Computed values

According to HSE06//r2SCAN+rVV10, 4H-SiC(0001) with a full H monolayer on the surface Si atoms, after 6.1 nm⁻² of the H have been replaced by I (surface area of 0.98 nm² per cell) (remark: on the hexagonally stacked one of this polytype's two terraces; r2SCAN+rVV10 missed its lab check on level shifts) has a vacuum-level shift ΔE_vac from the unmodified surface, with the slab-interior potential as reference of 0.32 eV.
At the HSE06//r2SCAN+rVV10 level, F-substituted (2.0 N per nm², 3 F per N removed) GaN(101̄0) with one F atop each top Ga and one H atop each top N (surface area of 0.99 nm² per cell) (remark: a rebuilt layer, which a real surface needn't reach) shows a vacuum-level shift ΔE_vac from the unmodified surface, with the slab-interior potential as reference of 0.85 eV.
According to HSE06//r2SCAN+rVV10, initially bare tetragonal SrTiO3(001), TiO2-ended, after replacing 9.9 O per nm² by 2 F each (1.21 nm² cell) (remark: a rebuilt layer, which a real surface needn't reach; the slab may be too thin) has a vacuum-level shift ΔE_vac from the unmodified surface, with the slab-interior potential as reference of 0.93 eV.
According to RPBE//r2SCAN+rVV10, AlN(0001), with three F for every four top Al atoms, after replacing 6.0 N per nm² by 3 F each (surface area of 1.00 nm² per cell) (remark: a rebuilt layer, which a real surface needn't reach; the polar slab has an unscreened field) has a vacuum-level shift ΔE_vac from the unmodified surface, with the slab-interior potential as reference of -0.01 eV.
According to RPBE//r2SCAN+rVV10, the (0001) face of hexagonal La₂O₃, initially bare, after each of 3.3 O per nm² is replaced by 2 Br (surface area of 1.20 nm² per cell) (remark: a rebuilt layer, which a real surface needn't reach) has a vacuum-level shift ΔE_vac from the unmodified surface, with the slab-interior potential as reference of 1.77 eV.
At the RPBE//r2SCAN+rVV10 level, initially clean α-Al₂O₃(11̄02) after 1:2 replacement of oxygen by bromine (4.1 O nm⁻² replaced) (surface area of 1.22 nm² per cell) (remark: a rebuilt layer, which a real surface needn't reach) shows a vacuum-level shift ΔE_vac from the unmodified surface, with the slab-interior potential as reference of 1.60 eV.
At the r2SCAN+rVV10 level, initially bare In0.5Ga0.5As(110), after adsorbing 1.4 Cl per nm² (1.46 nm² cell) (remark: a rebuilt layer, which a real surface needn't reach; the alloy is an ordered stand-in; this method missed its lab check on level shifts) shows a vacuum-level shift ΔE_vac from the unmodified surface, with the slab-interior potential as reference of 0.29 eV.
At the r2SCAN+rVV10 level, HCl/SiO₂(0001) (α-quartz, 3.5 molecules nm⁻² adsorbed on the clean siloxane-bridged surface) (surface area of 1.44 nm² per cell) (remark: a rebuilt layer, which a real surface needn't reach) shows a vacuum-level shift ΔE_vac from the unmodified surface, with the slab-interior potential as reference of -0.59 eV.
At the rev-vdW-DF2//r2SCAN+rVV10 level, diamond(100)-(2×1), with one H on each dimer atom, after adsorbing 1.0 HCl per nm² (1.01 nm² cell) (remark: a rebuilt layer, which a real surface needn't reach; r2SCAN+rVV10 missed its lab check on level shifts) shows a vacuum-level shift ΔE_vac from the unmodified surface, with the slab-interior potential as reference of 0.33 eV.
At the rev-vdW-DF2//r2SCAN+rVV10 level, Ge(100)-(2×1), with one H on each dimer atom, after adsorbing 0.8 HCl per nm² (1.28 nm² cell) (remark: a rebuilt layer, which a real surface needn't reach; r2SCAN+rVV10 missed its lab check on level shifts) shows a vacuum-level shift ΔE_vac from the unmodified surface, with the slab-interior potential as reference of 0.29 eV.
According to RPBE//r2SCAN+rVV10, initially clean monoclinic WO₃(001) with 0.9 HBr per nm² adsorbed (surface area of 1.08 nm² per cell) has a vacuum-level shift ΔE_vac from the unmodified surface, with the slab-interior potential as reference of 0.19 eV.
According to RPBE//r2SCAN+rVV10, initially bare anatase TiO2(001), after replacing 3.1 O per nm² by S (1.28 nm² cell) (remark: the starting surface has a lower form) has a vacuum-level shift ΔE_vac from the unmodified surface, with the slab-interior potential as reference of 1.09 eV.